First-principles data

formula & symmetry & functional & result \\
\hline
Ni$_2$Ge$_3$O$_8$ & C2/m & r2SCAN+U & average Bader volume per Ni atom 9.8 Å³; average Bader volume per Ge atom 6.1 Å³; average Bader volume per O atom 11.9 Å³ \\
calcium cadmium nitride (Ca$_2$CdN$_2$) & I4/mmm & DFT (r2SCAN) & average Bader volume per Ca atom 12.8 Å³; average Bader volume per Cd atom 24.9 Å³; average Bader volume per N atom 17.6 Å³ \\
C$_4$H$_6$Cl$_2$N$_2$OV & P-1 & r2SCAN+rVV10 & average Bader volume per V atom 8.1 Å³; average Bader volume per C atom 9.8 Å³; average Bader volume per O atom 16.9 Å³; average Bader volume per N atom 18.4 Å³; average Bader volume per H atom 5.6 Å³; average Bader volume per Cl atom 31.1 Å³ \\
Ta$_2$Nb$_4$C$_3$P$_3$ & C2/c & DFT (r2SCAN) & average Bader volume per Ta atom 12.0 Å³; average Bader volume per Nb atom 12.1 Å³; average Bader volume per C atom 11.7 Å³; average Bader volume per P atom 18.6 Å³ \\
Y-Cu-Al compound Y$_2$Cu$_2$Al & Immm & DFT (r2SCAN) & average Bader volume per Y atom 17.1 Å³; average Bader volume per Cu atom 22.9 Å³; average Bader volume per Al atom 20.0 Å³ \\
Zr2NH2 & P-3m1 & DFT (r2SCAN) & average Bader volume per Zr atom 12.9 Å³; average Bader volume per N atom 12.5 Å³; average Bader volume per H atom 6.5 Å³ \\
cesium copper iron fluoride (Cs$_2$CuFe$_3$F$_{12}$) & P-1 & r2SCAN+U & average Bader volume per Cs atom 38.3 Å³; average Bader volume per Cu atom 8.8 Å³; average Bader volume per Fe atom 7.9 Å³; average Bader volume per F atom 14.7 Å³ \\
rubidium thallium fluoride (Rb$_3$TlF$_6$) & I4/mmm & DFT (r2SCAN) & average Bader volume per Rb atom 29.6 Å³; average Bader volume per Tl atom 15.2 Å³; average Bader volume per F atom 18.6 Å³ \\
Cr-Mn-Fe compound CrMnFe$_2$ & P4mm & DFT (r2SCAN) & average Bader volume per Cr atom 12.1 Å³; average Bader volume per Mn atom 12.6 Å³; average Bader volume per Fe atom 12.6 Å³ \\
TlSeS & C2 & r2SCAN+rVV10 & average Bader volume per Tl atom 29.2 Å³; average Bader volume per Se atom 29.1 Å³; average Bader volume per S atom 22.2 Å³ \\
Ta-Nb-Ru compound Ta$_2$NbRu & P4/mmm & DFT (r2SCAN) & average Bader volume per Ta atom 16.0 Å³; average Bader volume per Nb atom 16.0 Å³; average Bader volume per Ru atom 19.2 Å³ \\
La$_4$IrPTe$_2$ & P2/m & r2SCAN+rVV10 & average Bader volume per La atom 23.1 Å³; average Bader volume per Ir atom 34.7 Å³; average Bader volume per P atom 32.9 Å³; average Bader volume per Te atom 42.2 Å³ \\